Simulation summary

Formula & Case & Theory & Remark & Binding energy Eb of the molybdenum 3d5/2 level with respect to the Fermi energy after calibration to one experimental line [eV] & Mo 3d5/2 BE shift from the substrate signal [eV] \\
\hline
pristine molybdenum (110) substrate & surface Mo atom (bonded to H and 10 Mo, and to 2 C of the adsorbate; 0.1 Å above the adsorbate-free surface's top heavy atom) beside reacted GaEt3 (split into C4H10Ga (on Mo) and C2H5 (on Mo)), areal coverage of 0.89 per square nanometer & RPBE ΔSCF on r2SCAN+rVV10 geometries & its lab check passed, but had no case like this; other products may be lower & 227.85 & -0.05 \\